Simulation summary

| Formula | Case | Method | Remark | Result |
|---|---|---|---|---|
| amorphous Si3N4 surface with 4.3 NH2 nm⁻² and 4.3 NH nm⁻² | reaction N-H* + Ru(tmm)(CO)3 → N-Ru(CO)3(tmm·H)* (Ru(tmm)(CO)3 = tricarbonyl(trimethylenemethane)ruthenium) at a full inhibitor layer of dichlorodimethylsilane (bound by SiMe2Cl2 + H* → SiC2H6Cl* + HCl; 2.6 per nm²), less one molecule per cell,, cell footprint 1.16 nm², gas pressure set to 10 Pa | transition-state theory on rev-vdW-DF2//r2SCAN+rVV10 | not checked against measurements; from a constrained structure, not a true saddle; its edge-sharing tetrahedra may be unusually reactive; one patch of a glass that a learned potential made; the slab has a lower form; the true top may be higher; with estimated vibrations | Arrhenius parameter Ea for the rate constant from the adsorbed state at 250 °C 1.18 eV; log10 of the rate constant from the adsorbed state in s⁻¹ at 250 °C 1.8; lg(k_rev/s⁻¹), T = 250 °C 7.9; log10 of the forward turnover frequency in s⁻¹ at 250 °C, neglecting the reverse reaction -7.7 |
| amorphous SiO2 with 4.1 OH/nm² | reaction O-H* + HfCp(OMe)3 → O-Hf(C5H5)(OMe)2* + MeOH (HfCp(OMe)3 = (cyclopentadienyl)trimethoxohafnium) at a full inhibitor layer of acetic acid (bound by AcOH + OH* → C2H3O2* + H2O; 3.4 per nm²), less one molecule per cell,, cell footprint 1.45 nm², gas pressure set to 10 Pa | transition-state theory on r2SCAN+rVV10 | not checked against measurements; one patch of a glass that a learned potential made; the slab has a lower form; with estimated vibrations | Arrhenius parameter Ea for the rate constant from the adsorbed state at 250 °C 0.53 eV; log10 of the pre-exponential factor for the reaction from the adsorbed state in s⁻¹ at 250 °C 13.1; log10 of the rate constant from the adsorbed state in s⁻¹ at 250 °C 8.0; lg(k_rev/s⁻¹), T = 250 °C 7.4; Ea for desorption of the gaseous product (Arrhenius, 250 °C) 0.48 eV; base-10 logarithm of the Arrhenius A factor for release of the gaseous product from the surface, in s⁻¹, at 250 °C 16.9 |